Formula	Case	Functional	Remark	log10 of the fractional coverage of physisorbed or chemisorbed intact molecules in equilibrium with the gas at 250 °C, not counting reactions
amorphous SiO2 with 4.1 OH per nm²	Mo(CO)6 adsorbed on a full inhibitor layer of butyltrihydroxysilane (bound by Si(nBu)(OH)3 + H* → SiC4H11O2* + H2O; 2.8 per nm²), 1.45 nm² cell, gas at 10 Pa	transition-state theory on optB88-vdW//r2SCAN+rVV10	not checked against measurements; one patch of a glass that a learned potential made; the slab has a lower form; with estimated vibrations	-4.5